Simulation summary

Calculations on an Al atom (in C4H10Al; bonded to 2 C, and to 2 Ni of the surface) of reacted AlEt3 (split into C4H10Al (on Ni) and C2H5 (on Si)) on clean NiSi(010) slab (Miller indices referred to the Pnma cell with b shortest) (coverage 0.89 per nm²) with r²SCAN ΔSCF on r²SCAN+rVV10 geometries (remark: its lab check passed, but had no case like this; the thin slab distorts; the surface is metastable, as it has a lower form; its calibration, in a metal, may not carry over; other products may be lower) yield an Al 2p3/2 binding energy (referenced to the Fermi level, calibrated to one measured line) of 72.80 eV. Calculations on a Cl atom (bonded to B; one of 3 alike) of intact adsorbed BCl3 on amorphous SiO2 after drying, with 1.4 free OH/nm² and exposed, strained Si centers (coverage 0.69 per nm²) with r²SCAN+rVV10 (remark: one small patch, and a learned potential made the glass; the surface is metastable, as it has a lower form; at best metastable, as a reacted form is lower) yield a length of the Cl–B bond of 1.82 Å and a height along the surface normal, measured from the adsorbate-free slab's topmost heavy atom of -1.3 Å. With RPBE, we obtain for F at the Σ9 (221)[1-10] symmetric tilt grain boundary in fcc Rh (1.15 solute atoms per nm²) (remark: the same calculation in r2SCAN missed its lab check) a segregation energy at the most favorable segregation site, referenced to the lowest-energy bulk Rh site (negative means segregation is favorable) of -1.15 eV. Calculations on the reaction CClBrI2(g) + e⁻ → CClBrI(g) + I⁻(g) with ωB97M-V//ωB97X-D3(BJ) (remark: not checked against measurements) yield a thermochemical threshold E_th(0 K) of -1.36 eV. With RPBE//r²SCAN+rVV10, we obtain for the etch step *Ti + *NH2 + HF(g) → *Ti-F + NH3(g) (HF turning NH2 into NH3; once the site has reacted with 1 HF) on TiN(111), with a full layer of NH in the places of the next N (0.93 nm² cell) (remark: not checked against measurements) an activation energy from the adsorbed state of 0.37 eV, a TS energy relative to separated reactants of 0.12 eV and a reverse barrier from the adsorbed products of 0.33 eV. Calculations on an O atom (neighbours Ga at 1.88 Å (which has 4 O), Zn at 1.94 Å (4 O), In at 2.33 Å (5 O); 1.53 Å from the defect) at an O vacancy (charge +2; the missing O was bonded to 2 In, 1 Ga and 1 Zn; nearest metals Ga at 1.7 Å, Zn at 2.1 Å, In at 2.4 Å, In at 2.5 Å and In at 3.5 Å) in a-InGaZnO (In:Ga:Zn = 2:3:1) with HSE06 ΔSCF on r²SCAN geometries (remark: not checked against measurements; a learned potential made the glass; includes a lasting rearrangement of the glass; without the cell's charged background, about 0.2 eV higher per unit of positive charge) yield an O 1s BE shift vs. mean O BE of the defect-free film of 0.32 eV. Calculations on gaseous GeH(vinyl) (name: hydrido(vinyl)germanium) with binary-encounter-Bethe (BEB) theory on Hartree-Fock orbitals with an ωB97M-V threshold (remark: not checked against measurements) yield an electron-impact ionisation rate coefficient for Maxwellian electrons at kT = 2 eV of 5.4e-16 m³/s, an electron-impact ionisation rate coefficient for Maxwellian electrons at kT = 3 eV of 3.5e-15 m³/s, an electron-impact ionisation rate coefficient for Maxwellian electrons at kT = 5 eV of 1.8e-14 m³/s and an electron-impact ionisation rate coefficient for Maxwellian electrons at kT = 10 eV of 7.8e-14 m³/s. With RPBE, we obtain for a single Al adatom on Cu(100) (remark: the same calculation in r2SCAN+rVV10 missed its lab check on metal adatoms) an energy of adsorption from the free atom (negative for stable adsorption) of -3.038 eV. With r²SCAN+rVV10, we obtain for a free-standing (010) film of 5 cation layers cut from brookite (Pbca) TiO2 (indexed on a 9.2 × 5.4 × 5.1 Å cell, bare) (remark: not checked against measurements) an average net cation charge from Bader analysis in cation layer 1 from the surface, mean of both surfaces of 2.26 e, an average net cation charge from Bader analysis in cation layer 2 from the surface, mean of both surfaces of 2.33 e and an average net cation charge from Bader analysis in cation layer 3 from the surface, mean of both surfaces of 2.34 e. With r²SCAN with semicore states, we obtain for an O atom (bonded to 2 Ga and 1 Zn at 1.88 to 1.98 Å) in a-InGaZnO (In:Ga:Zn = 1:3:2) (defect-free, quenched sample 3) (remark: such values missed their lab check; a learned potential made the glass) a C_Q(¹⁷O) of 3.83 MHz. Calculations on an isolated neutral Kr–Ag atom pair (lowest electronic state found, spin-unrestricted) with scalar-relativistic r²SCAN (remark: spin-contaminated, so the true ground state's may differ) yield an excess of α over β electrons at an interatomic distance of 0.4 Å of 1. With r²SCAN + SOC + Boltzmann transport with a constant relaxation time, we obtain for CaGaSn (space group P63/mmc) (r2SCAN structure) (remark: the same calculation in r2SCAN missed its lab check on Hall coefficients for a constant mean free path; a component's sign depends on the scattering that is assumed) an ordinary Hall effect (OHE) coefficient in a weak a-axis magnetic field at 295 K (negative for electrons) of -7.96 ×10⁻¹⁰ m³/C, a low-field ordinary Hall coefficient R_H at 295 K for B ∥ c of 6.76 ×10⁻¹⁰ m³/C and a 295 K ordinary Hall coeff. (low field, avg. over directions, − for electrons, + for holes) of -3.05 ×10⁻¹⁰ m³/C. With LDA on r²SCAN+rVV10 geometries, we obtain for Nd in place of Hf at the 180° domain wall on (010) in polar orthorhombic (Pca21) Hf0.5Zr0.5O2 (with the tetragonal pattern reversed and the polar layers in register, which is locally Pbca, cations ordered in planes that alternate along c, charge -1, defect at (0, 0, 0) of the non-polar parent's cell, one defect per 53 Å² of wall) (remark: not checked against measurements; uncorrected for its images' field, which can attract the wall) a defect–wall interaction energy, with attraction counted as positive of 0.057 eV and a magnitude of ΔE between the domains on either side of the wall of 0.000 eV. With r2SCAN meta-GGA, we obtain for a Zn(In) center in InGaZnO4 (space group P2/m) (with its cations ordered, in its lowest form at each charge) (remark: not checked against measurements) a V_rel (q = 0) of -5.7 Å3. Calculations on interstitial O in bixbyite In2O3 (space group Ia-3) (charge 0, C1 symmetry) with RPBE at r²SCAN's lattice yield a length of the defect's O-O bond of 1.504 Å. Calculations on the gas-phase dissociative ionization e⁻ + GaCl2(PH3) → GaCl(PH3)⁺ + Cl + 2 e⁻ with PBE0-D3(BJ)//ωB97X-D3(BJ) (remark: not checked against measurements) yield a thermochemical threshold E_th(0 K) of 10.60 eV.